ωB97M-V//ωB97X-D3(BJ) run on gas-phase dissociative electron attachment e⁻ + IrCp(CO)(PH3) → Ir(CO)(PH3)⁻ + Cp (remark: not checked against measurements) finished: thermodynamic threshold energy at 0 K = 2.96 eV
PBE0-D3(BJ)//ωB97X-D3(BJ) run on the gas-phase dissociative ionization e⁻ + RhCl(CO) → Rh(CO) + Cl⁺ + 2 e⁻ (remark: not checked against measurements; a ground state's spin is unsure) finished: thermodynamic threshold energy at 0 K = 16.37 eV
ωB97M-V//ωB97X-D3(BJ) run on gas-phase ion-pair formation e⁻ + Mo(NtBu)2Br2 → Mo(NtBu)Br2⁻ + NtBu⁺ (rearranged) + e⁻ (remark: not checked against measurements; the double hybrid and the other functionals disagree; a ground state's spin is unsure) finished: thermodynamic threshold energy at 0 K = 8.49 eV
CCSD(T)//ωB97X-D3(BJ) run on gas-phase dissociative ionization e⁻ + SiMe(OH)3 → SiMe(OH)2 + OH⁺ + 2 e⁻ (remark: not checked against measurements) finished: thermodynamic threshold energy at 0 K = 18.79 eV
B2GP-PLYP-D3(BJ)//ωB97X-D3(BJ) run on gas-phase dissociative ionization e⁻ + AlCl(NEtMe) → AlCl + NEtMe⁺ (rearranged) + 2 e⁻ (remark: not checked against measurements) finished: thermodynamic threshold energy at 0 K = 7.09 eV
CCSD(T)//ωB97X-D3(BJ) run on gas-phase negative ion formation via e⁻ + MoClBr₃ → MoBr₃ + Cl⁻ (remark: not checked against measurements; some of this molecule's thresholds have a large triples correction) finished: thermodynamic threshold energy at 0 K = -0.12 eV
ωB97M-V//ωB97X-D3(BJ) run on gas-phase dissociative electron attachment e⁻ + SbHMe → SbH⁻ + CH3 (remark: not checked against measurements) finished: thermodynamic threshold energy at 0 K = 0.97 eV
B2GP-PLYP-D3(BJ)//ωB97X-D3(BJ) run on gas-phase CF₃⁺ formation via e⁻ + Si(CF₃)Cl₃ → SiCl₃ + CF₃⁺ + 2e⁻ (remark: not checked against measurements) finished: thermodynamic threshold energy at 0 K = 12.59 eV
r²SCAN-D4//ωB97X-D3(BJ) run on gas-phase ion-pair formation e⁻ + MoMe2 → MoMe⁺ + CH3⁻ + e⁻ (remark: not checked against measurements) finished: thermodynamic threshold energy at 0 K = 9.88 eV
CCSD(T)//ωB97X-D3(BJ) run on gas-phase OH⁺ formation via e⁻ + RhCl₂(OH) → RhCl₂ + OH⁺ + 2e⁻ (remark: not checked against measurements; a large triples correction; a ground state's spin is unsure) finished: thermodynamic threshold energy at 0 K = 15.23 eV
CCSD(T)//ωB97X-D3(BJ) run on electron-impact cracking of SiHF₂ gas to SiHF⁺ + F + 2e⁻ (remark: not checked against measurements) finished: thermodynamic threshold energy at 0 K = 14.68 eV
B2GP-PLYP-D3(BJ)//ωB97X-D3(BJ) run on gas-phase negative ion formation via e⁻ + SbHBr₂ → SbHBr + Br⁻ (remark: not checked against measurements) finished: thermodynamic threshold energy at 0 K = -0.52 eV
CCSD(T)//ωB97X-D3(BJ) run on appearance of H⁺ from gaseous SiHCl₂ under electron impact (co-products: SiCl₂ + 2 e⁻) (remark: not checked against measurements) finished: thermodynamic threshold energy at 0 K = 15.58 eV
r²SCAN-D4//ωB97X-D3(BJ) run on gas-phase dissociative ionization e⁻ + tBuF → CH3CFCH3⁺ + CH3 + 2 e⁻, parent molecule: tert-butyl fluoride finished: thermodynamic threshold energy at 0 K = 10.54 eV
CCSD(T)//ωB97X-D3(BJ) run on dissociative electron attachment to gas-phase WOS₂ yielding WOS⁻ + S (remark: not checked against measurements; some of this molecule's thresholds have a large triples correction) finished: thermodynamic threshold energy at 0 K = 2.43 eV
r²SCAN-D4//ωB97X-D3(BJ) run on the gas-phase dissociative ionization e⁻ + NbFCl4 → NbCl4 + F⁺ + 2 e⁻ (remark: not checked against measurements) finished: thermodynamic threshold energy at 0 K = 22.28 eV